Computed values

Within DFT (r2SCAN), Fe2Co2Al7 [R-3m] is found to have a ΔEf of -0.1 eV per atom.
A vanadium substitutional on Sc in ScInTe3 [Cmc21] was studied in the study of a defect in HSE06 (with r²SCAN+rVV10's lattice and size correction), where its HSE06 defect acceptor level above the VBM equals 0.27 eV and its deepest defect level from the nearest band edge (HSE06) equals 0.27 eV.
Within r²SCAN+rVV10, LaBiSe3 [Pnma] is found to have a theoretical density of 6.93 g/cm³, a signed distance to the hull of all other phases (positive above) of 28 meV/atom and a cohesive energy of 4.35 eV per atom.
Within RPBE, a (1 1 1)-oriented surface of C15 SrPd2 is found to have an oxygen adsorption energy calculated with the RPBE functional of -0.64 eV, a carbon adsorption energy calculated with the RPBE functional of 2.36 eV and a difference in energy of adsorption (C minus O) at the GGA-RPBE level of 2.994 eV.
The (221) surface of Ti2NbGa [Cmcm] was studied in DFT (r2SCAN), where its E_vac − EF equals 4.3 eV.
Within DFT (r2SCAN), a (2 2 1)-oriented surface of WRu2Zn [Fm-3m] is found to have a specific surface energy of 3.0 J m⁻².
A (11-20)-oriented surface of Tb5NiPb3 [P63/mcm] (NM calculation) was studied in DFT (r2SCAN), where its specific surface energy equals 1.0 J m⁻².
HfTaSe [P4/nmm] was studied in r²SCAN+D4, where its interlayer sliding barrier equals 6.78 meV/Å² and its sliding barrier ΔE_slide (larger value if there are two inequivalent gaps) equals 6.78 meV/Å².
HgSnS [P21/m] was studied in r²SCAN+rVV10, where its volume per atom equals 27 A^3/atom.
Within DFT (r2SCAN), Y2Co2In [P4/mbm] is found to have a net magnetic moment μ of 0.4 μ_B/atom.
Within DFT (r2SCAN), Li2Pd5Si [Pbam] is found to have a ΔEf of -0.6 eV per atom.
O on N's site in SrMg2N2 [P-3m1] was studied in the study of a defect (r²SCAN, against HSE06's band edges), where its defect formation enthalpy at mid-gap EF under the growth conditions most favourable to the defect equals 0.41 eV.
Sr3SnCl8 [I4/mmm] was studied in DFT (r2SCAN), where its G-modulus equals 14 GPa and its Young's modulus E equals 37 GPa.
ScWOs [Cmcm] was studied in r²SCAN+rVV10, where its area-averaged γ of the equilibrium crystal shape (ECS) equals 2.905 J m⁻², its area fraction of the dominant facet family in the Wulff shape equals 20 %, its ECS flatness equals 1.02, its elongation ratio of the Wulff shape equals 1, its Wulff shape sphericity Ψ equals 0.97 and its formation energy ΔEf for a 5 nm crystallite equals 0.124 eV per atom.
YFe2SiC [Cmcm] was studied in r²SCAN+rVV10, where its volume per atom equals 13 A^3/atom.
Within hybrid DFT (HSE06), MgGeTeO6 [P-31c] is found to have a calculated Eg^dir of 4.88 eV.
Within DFT (r2SCAN), Th4Ru7Ge6 [Im-3m] is found to have a net magnetic moment μ of 0.0 μ_B/atom.
Within DFT (r2SCAN), GaHf6N4 [Cmcm] is found to have a net magnetic moment μ of 0.0 μ_B/atom.
The (113) surface of Pd12SnBi3 [P4/mmm] was studied in DFT (r2SCAN), where its specific surface energy equals 1.0 J m⁻².
Bi2NiO6 [P42/mnm] was studied in r²SCAN+U, where its m*e along the lightest axis equals 0.34 mₑ, its heaviest principal electron mass equals 0.54 mₑ, its vertical energy gap from the conduction band edge to the next band up equals 2.02 eV, its minimum energy separation to the next conduction band for states near the CBM equals 1.79 eV, its splitting between the spin-up and spin-down conduction band minima equals 0.00 eV and its smallest principal effective mass of holes equals 5.13 mₑ.
Y6SbS4 [C2/m] was studied in DFT (r2SCAN), where its net magnetic moment μ equals 0.0 μ_B/atom.
A neutral Ag vacancy defect (Vac_Ag) in Tl2Ag2GeTe4 [Ibam] (μ_Ag at the Ag-rich limit) was studied in r²SCAN+rVV10, where its defect formation energy equals 0.6 eV.
Within derived from r²SCAN+rVV10, and from the RPA on the lowest face (on RPBE's orbitals, with r²SCAN+rVV10's relaxation), magnesium cyanamide (MgCN2) [R-3m] is found to have a Griffith fracture toughness (RPA) of 0.296 MPa √m.
Ti63Fe [Fmm2] was studied in DFT (r2SCAN), where its ΔEf equals 0.0 eV per atom.